| compound | space group | system | method | remark | result |
|---|---|---|---|---|---|
| an O vacancy near the interface of amorphous HfO2 on amorphous InGaZn4O7 | - | 5.5 Å into the amorphous HfO2 from interface 2, total charge +1, reaction: H in the O vacancy → the vacancy + H on a nearby anion | HSE06 + transition-state theory with a kT/h prefactor | one path at one site in one model; may include a change elsewhere in the stack; not checked against measurements | log10 of the zero-point-corrected forward rate per second (at 125 °C) -20.1; log10 of the zero-point-corrected forward rate per second (at 400 °C) -6.4 |
| 4H-SiC | - | boron–boron defect pair (B_{C}–B_{C}), 4H polytype, charge -1, spin 1/2, on the quasi-cubic site of C and the quasi-cubic site of C, about Cs symmetry, nucleus: Si with 2 C at 1.87 to 1.88 Å and 2 B at 1.96 Å, 1.96 Å from the atom with the most spin | DFT-HSE06 | the isotropic part lacks core polarization | isotropic ²⁹Si hyperfine coupling a 29.3 MHz; axial ²⁹Si hyperfine coupling b (A∥ = a + 2b) -25.6 MHz |
| SiBCN glass (H atomic fraction 8%, model stoichiometry Si28B24N54C8H10) | - | reaction B-C + NH3 → B-NH2 + H-C of one molecule with one B-C bond, at one 1.72 Å bond picked for a low transition state, with the attacked B bonded to 1 N and 2 C, and the leaving C to 4 B at angles of 87°, 109° and 119° to the bond, with the molecule beside it, before it reacts | r2SCAN+rVV10 | the glass is a bond-switching model | distance from the attacked B to the leaving C 1.90 Å; distance from the attacked B to the molecule's N 1.60 Å; distance from the molecule's N to the transferred H 1.05 Å; distance from the leaving C to the transferred H 2.74 Å |
| YAG (Y3Al5O12) | Ia-3d | S on O's site | r2SCAN with HSE06 band edges | an unsure finite-size correction; the host's gap may be too narrow | transition level above valence band (+6/+4) 1.03 eV; transition level below conduction band (+6/+4) 5.22 eV; transition level above valence band (+4/+2) 1.72 eV; transition level below conduction band (+4/+2) 4.53 eV |
| In2O3 in the amorphous phase | - | O atom (bonded to 4 In at 2.14 to 2.35 Å), quenched structure 1, no defects | DFT-r2SCAN | such values missed their lab check; a learned potential made the glass | quadrupole coupling C_Q of ¹⁷O -2.18 MHz; field-gradient asymmetry η 0.84 |
| bare Mo(110) versus bare amorphous HfO2 | - | initial uptake of MoO2Cl2 after the inhibitor (dimethylamino)trimethylsilane (100 Pa; a layer with a one-molecule gap in each cell wherever it stays, which leaves bare HfO2 with none), gas-phase precursor at a pressure of 10 Pa | transition-state theory on optB88-vdW//r2SCAN+rVV10 (no better than guessing on published processes) | r2SCAN+rVV10 missed its lab check on sticking probabilities; first steps on ideal surfaces, not a film's selectivity; one patch of a glass that a learned potential made; this approach missed its lab check on selectivity; uptake on Mo(110) may be too high; uptake on bare HfO2 may be too high | log10 of the uptake rate on Mo(110) over that on bare HfO2 (250 °C) 0.0; log10 of the uptake rate on Mo(110) over that on bare HfO2 (400 °C) 0.0 |
| Y3Pt2Ga9 | Immm | r2SCAN structure, axes a < b < c | DFT-r2SCAN | - | product ρλ of resistivity and mean free path (constant mean free path, along a) 15.9 ×10⁻¹⁶ Ω m²; product ρλ of resistivity and mean free path (constant mean free path, along b) 18.1 ×10⁻¹⁶ Ω m²; product ρλ of resistivity and mean free path (constant mean free path, along c) 35.4 ×10⁻¹⁶ Ω m²; product ρλ of resistivity and mean free path (constant mean free path, from the conductivity's mean over directions) 20.5 ×10⁻¹⁶ Ω m² |
| COH* dissociation into OH* and C* on the Si/Ti-terminated Ti5Si3(0001) surface | - | - | harmonic transition-state theory on RPBE//rev-vdW-DF2 | the program warned about an electronic state; its magnetic state may differ from rev-vdW-DF2's | log10 of the forward rate constant in s⁻¹ (200 °C) 8.4; log10 of the forward rate constant in s⁻¹ (300 °C) 9.2; log10 of the forward rate constant in s⁻¹ (400 °C) 9.8; log10 of the backward rate constant in s⁻¹ (300 °C, per site at unit coverages) -8.2 |